Cr2Ga0.75Ge0.25C in P63/mmc, No. 194, random substitutional alloy by r2SCAN → volume 12 Å³/atom
ZnGaON in Pca21, No. 29 by r2SCAN → volume 12 Å³/atom
InN0.938As0.062 in P63mc, No. 186, random substitutional alloy by r2SCAN → volume 16 Å³/atom
Cd0.733Sr0.267CN2 in R-3m, No. 166, random substitutional alloy by r2SCAN → volume 14 Å³/atom
InTaCl6 in R-3m, No. 166 by r²SCAN+rVV10 → volume 27 Å³/atom
HfTa3C4 in Pm-3m, No. 221 by r2SCAN → volume 11 Å³/atom
tellurohauchecornite (BiNi9TeS8) by r2SCAN → volume 15 Å³/atom
BiMoO4 in Cmcm, No. 63 by r2SCAN → volume 14 Å³/atom